DFT results

zincblende AlP [F$\bar{4}$3m]; diffusion Monte Carlo on cohesion (with LDA's fixed nodes); cohesive energy by diffusion Monte Carlo 4.20 eV per atom [experiment: cohesive energy = 193 kcal/mol (four-coordinate structure)]
Ba2MgBe3P4 [C222]; diffusion Monte Carlo on cohesion (with LDA's fixed nodes); cohesive energy by diffusion Monte Carlo 3.76 eV per atom
cubic CaO$_4$Sr$_3$ [Pm$\bar{3}$m]; diffusion Monte Carlo on cohesion (with LDA's fixed nodes); cohesive energy by diffusion Monte Carlo 5.20 eV per atom
tetragonal Al$_2$BaTe$_4$ [P4/nbm]; diffusion Monte Carlo on cohesion (with LDA's fixed nodes); cohesive energy by diffusion Monte Carlo 3.78 eV per atom
CsSiTe3 [Cc]; diffusion Monte Carlo on cohesion (with LDA's fixed nodes); cohesive energy by diffusion Monte Carlo 3.15 eV per atom
tetragonal KN$_3$ [I4/mcm]; diffusion Monte Carlo on cohesion (with LDA's fixed nodes); cohesive energy by diffusion Monte Carlo 3.88 eV per atom
tetragonal BaBe$_2$N$_2$ [I4/mcm]; diffusion Monte Carlo on cohesion (with LDA's fixed nodes); cohesive energy by diffusion Monte Carlo 4.79 eV per atom
beta-O$_2$Sb; diffusion Monte Carlo on cohesion (with LDA's fixed nodes); cohesive energy by diffusion Monte Carlo 4.31 eV per atom [experiment: O2Sb (phase not stated): cohesive energy = 4.1853 eV per atom (0 K)]
rhombohedral B$_6$P [R$\bar{3}$m]; diffusion Monte Carlo on cohesion (with LDA's fixed nodes); cohesive energy by diffusion Monte Carlo 5.97 eV per atom
tetragonal Be$_{11}$C$_4$N$_2$ [I4/mmm]; diffusion Monte Carlo on cohesion (with LDA's fixed nodes); cohesive energy by diffusion Monte Carlo 5.05 eV per atom
orthorhombic FH [Cmcm]; diffusion Monte Carlo on cohesion (with LDA's fixed nodes); cohesive energy by diffusion Monte Carlo 3.25 eV per atom
cubic As$_2$Be$_3$ [Ia$\bar{3}$]; diffusion Monte Carlo on cohesion (with LDA's fixed nodes); cohesive energy by diffusion Monte Carlo 3.30 eV per atom
trigonal BrCClSc$_2$ [P3m1]; diffusion Monte Carlo on cohesion (with LDA's fixed nodes); cohesive energy by diffusion Monte Carlo 5.29 eV per atom
rhombohedral Al$_4$C$_3$; diffusion Monte Carlo on cohesion (with LDA's fixed nodes); cohesive energy by diffusion Monte Carlo 5.51 eV per atom
monoclinic CuH$_2$K [C2/c]; diffusion Monte Carlo on cohesion (with LDA's fixed nodes); cohesive energy by diffusion Monte Carlo 2.27 eV per atom
paratellurite (O$_2$Te); diffusion Monte Carlo on cohesion (with LDA's fixed nodes); cohesive energy by diffusion Monte Carlo 3.53 eV per atom [experiment: cohesive energy = 3.57 eV per atom (heats of formation)]
orthorhombic Se$_2$Si [Ibam]; diffusion Monte Carlo on cohesion (with LDA's fixed nodes); cohesive energy by diffusion Monte Carlo 3.78 eV per atom [experiment: Se2Si (phase not stated): cohesive energy = 3.61 eV per atom (heats of formation)]
monoclinic Ca$_2$O$_6$SbY [P2$_1$/c]; diffusion Monte Carlo on cohesion (with LDA's fixed nodes); cohesive energy by diffusion Monte Carlo 5.71 eV per atom
cubic Rb$_3$Sb; diffusion Monte Carlo on cohesion (with LDA's fixed nodes); cohesive energy by diffusion Monte Carlo 1.76 eV per atom
rhombohedral Al$_2$Be$_{10}$C$_5$N$_2$ [R3m]; diffusion Monte Carlo on cohesion (with LDA's fixed nodes); cohesive energy by diffusion Monte Carlo 5.20 eV per atom
monoclinic CuF$_4$Na [C2/m]; diffusion Monte Carlo on cohesion (with LDA's fixed nodes); cohesive energy by diffusion Monte Carlo 3.13 eV per atom
α-BeCl$_2$ [Ibam]; diffusion Monte Carlo on cohesion (with LDA's fixed nodes); cohesive energy by diffusion Monte Carlo 3.70 eV per atom [experiment: BeCl2 (phase not stated): cohesive energy = 1058.1 kJ/mol (298 K, enthalpy of atomisation at 298.15 K)]
rhombohedral AgF$_6$K [R$\bar{3}$]; diffusion Monte Carlo on cohesion (with LDA's fixed nodes); cohesive energy by diffusion Monte Carlo 2.27 eV per atom
monoclinic I$_4$Zr [C2/c]; diffusion Monte Carlo on cohesion (with LDA's fixed nodes); cohesive energy by diffusion Monte Carlo 3.34 eV per atom [experiment: I4Zr (phase not stated): cohesive energy = 3.13 eV per atom (heats of formation)]